DFT results

| Formula | Space group | Method | n-type pinning energy below the CBM [eV] |
|---|---|---|---|
| trigonal Li7 Na2 Sb3 | #164 | the study of doping limits (r2SCAN, against HSE06's band edges) | 0.25 |